Computed values

| compound | symmetry | method | result |
|---|---|---|---|
| FeTeS | Pmn2_1 | r²SCAN | highest phonon frequency ω_max 394 cm^-1; maximum longitudinal phonon frequency at the Gamma point 394 cm^-1; phonon band center 233 cm^-1; Debye temperature from the mean phonon frequency 448 K; maximum phonon gap 15 cm^-1; phonon zero-point energy EZP 43.4 meV/atom |
| cubic K2SiF6 | Fm-3m | r²SCAN | highest phonon frequency ω_max 807 cm^-1; maximum longitudinal phonon frequency at the Gamma point 807 cm^-1; phonon band center 317 cm^-1; Debye temperature from the mean phonon frequency 608 K; maximum phonon gap 132 cm^-1; phonon zero-point energy EZP 58.9 meV/atom |
| Ag2Te2S | C2/m | r2SCAN+rVV10 | highest phonon frequency ω_max 311 cm^-1; phonon band center 112 cm^-1; Debye temperature from the mean phonon frequency 216 K; maximum phonon gap 46 cm^-1; phonon zero-point energy EZP 20.9 meV/atom; gravimetric heat capacity at constant volume (298 K) 0.239 J/g·K |
| chalcopyrite lithium aluminum ditelluride | - | r2SCAN+rVV10 | highest phonon frequency ω_max 369 cm^-1; maximum longitudinal phonon frequency at the Gamma point 359 cm^-1; phonon band center 195 cm^-1; Debye temperature from the mean phonon frequency 374 K; maximum phonon gap 132 cm^-1; phonon zero-point energy EZP 36.3 meV/atom |
| Pr3WO6Cl3 | P6_3/m | r²SCAN | highest phonon frequency ω_max 781 cm^-1; phonon band center 296 cm^-1; Debye temperature from the mean phonon frequency 567 K; maximum phonon gap 95 cm^-1; phonon zero-point energy EZP 55.0 meV/atom; gravimetric heat capacity at constant volume (298 K) 0.329 J/g·K |
| M'-erbium orthotantalate | - | r²SCAN | highest phonon frequency ω_max 834 cm^-1; maximum longitudinal phonon frequency at the Gamma point 834 cm^-1; phonon band center 364 cm^-1; Debye temperature from the mean phonon frequency 699 K; maximum phonon gap 0 cm^-1; phonon zero-point energy EZP 67.7 meV/atom |
| CuSO4 (copper sulphate) | C2/c | r²SCAN | highest phonon frequency ω_max 1187 cm^-1; maximum longitudinal phonon frequency at the Gamma point 1186 cm^-1; phonon band center 496 cm^-1; Debye temperature from the mean phonon frequency 952 K; maximum phonon gap 289 cm^-1; phonon zero-point energy EZP 92.3 meV/atom |
| huntite-type GdAB | - | r²SCAN | highest phonon frequency ω_max 1461 cm^-1; maximum longitudinal phonon frequency at the Gamma point 1457 cm^-1; phonon band center 582 cm^-1; Debye temperature from the mean phonon frequency 1117 K; maximum phonon gap 190 cm^-1; phonon zero-point energy EZP 108.3 meV/atom |
| cubic perovskite LiEuH3 | - | r²SCAN | highest phonon frequency ω_max 1291 cm^-1; phonon band center 596 cm^-1; Debye temperature from the mean phonon frequency 1144 K; maximum phonon gap 177 cm^-1; phonon zero-point energy EZP 110.9 meV/atom; gravimetric heat capacity at constant volume (298 K) 0.424 J/g·K |
| CoNiSi | Pnma | r²SCAN | highest phonon frequency ω_max 413 cm^-1; phonon band center 249 cm^-1; Debye temperature from the mean phonon frequency 478 K; maximum phonon gap 55 cm^-1; phonon zero-point energy EZP 46.4 meV/atom; gravimetric heat capacity at constant volume (298 K) 0.450 J/g·K |
| Ba2CaAl2P4 | C2/m | r2SCAN+rVV10 | highest phonon frequency ω_max 470 cm^-1; maximum longitudinal phonon frequency at the Gamma point 470 cm^-1; phonon band center 211 cm^-1; Debye temperature from the mean phonon frequency 404 K; maximum phonon gap 25 cm^-1; phonon zero-point energy EZP 39.2 meV/atom |
| CoV3O8 | P1 | r2SCAN+U | highest phonon frequency ω_max 1012 cm^-1; maximum longitudinal phonon frequency at the Gamma point 993 cm^-1 |